Calculated properties

- m-HfO2, Ba(Hf) defect, spin magnetic moments of 1 and 0 μB in charge states +1 and 0, respectively: r²SCAN (remark: the host also self-traps holes; such energies were too low in their lab check) vertical optical ionization energy, hole to the valence band, initial charge state +1 1.29 eV
- InGaZnO4 (P2/m), vacancy of Ga next to a vacancy of O, with its cations ordered, on the O site with 2 Ga + 2 Zn neighbours at a mean 2.03 Å, net spin 1 μB at charge +2 and 2 μB at charge +1, in a metastable form at charge +1: DD-r2SCAN (remark: one charge is never the lowest (negative U); such values missed their lab check) vertical absorption energy for exciting an electron from the defect at charge +1 to the conduction band 1.98 eV, classical (Franck-Condon) emission energy for radiative hole capture at charge +1 2.10 eV
- β-Si3N4 (P63/m), Bi(Si) defect, spin magnetic moments of 1 and 0 μB in charge states -2 and -3, respectively: r²SCAN (remark: it has rearranged away from the named sites; such energies were too low in their lab check) vertical absorption energy for exciting an electron from the defect at charge -3 to the conduction band 1.83 eV, classical (Franck-Condon) emission energy for radiative hole capture at charge -3 3.16 eV
- 4H-SiC, Ag(i) defect, spin magnetic moments of 0 and 1 μB in charge states +1 and 0, respectively: HSE06 (remark: one charge is never the lowest (negative U); such energies were too low in their lab check) vertical absorption energy for exciting an electron from the defect at charge 0 to the conduction band 1.59 eV, classical (Franck-Condon) emission energy for radiative hole capture at charge 0 1.55 eV
- wurtzite GaN, Pd(Ga) defect, spin magnetic moments of 2 and 1 μB in charge states -1 and -2, respectively: HSE06 (remark: such energies were too low in their lab check) vertical absorption energy for exciting an electron from the defect at charge -2 to the conduction band 0.77 eV, classical (Franck-Condon) emission energy for radiative hole capture at charge -2 2.44 eV
- alpha-quartz SiO2 (P3221), P(Si) defect, spin magnetic moments of 0 and 1 μB in charge states +1 and 0, respectively: r²SCAN (remark: one charge is never the lowest (negative U); such energies were too low in their lab check) vertical absorption energy for exciting an electron from the defect at charge 0 to the conduction band 4.82 eV, classical (Franck-Condon) emission energy for radiative hole capture at charge 0 1.78 eV
- monoclinic ZrO2 (P21/c), Li(Zr) defect, spin magnetic moments of 1 and 0 μB in charge states -2 and -3, respectively: DD-r2SCAN (remark: one charge is never the lowest (negative U); the host also self-traps holes; such values missed their lab check) vertical optical ionization energy, hole to the valence band, initial charge state -2 3.34 eV
- Si-I, (V(Si)–S(Si)) defect complex, spin magnetic moments of 0 and 1 μB in charge states 0 and -1, respectively: DD-r2SCAN (remark: the spin is unsure; a lower electronic state was found; such values missed their lab check) vertical absorption energy for exciting an electron from the defect at charge -1 to the conduction band 0.38 eV, classical (Franck-Condon) emission energy for radiative hole capture at charge -1 0.77 eV
- ZrHfO4 (Pc), Co(Hf) defect, net magnetization 4 μB (q = +1), 5 μB (q = 0), metastable geometry for q = +1: HSE06 (remark: the same atoms are lower as another defect; may be a broken-symmetry spin state; the host also self-traps holes; such energies were too low in their lab check) vertical optical ionization energy, hole to the valence band, initial charge state +1 1.62 eV
- hexagonal La2O3 (P-3m1), Mn on La's site, net spin 2 μB at charge +2 and 3 μB at charge +1: r²SCAN (remark: one charge is never the lowest (negative U); the host also self-traps holes; such energies were too low in their lab check) vertical optical ionization energy, hole to the valence band, initial charge state +2 2.63 eV
- beta-Ga2O3 (C2/m), Tc on Ga's site, on the Ga site with 6 O neighbours at a mean 2.00 Å, net spin 2 μB at charge +2 and 3 μB at charge +1: r²SCAN (remark: the host also self-traps holes; such energies were too low in their lab check) vertical optical ionization energy, hole to the valence band, initial charge state +2 1.17 eV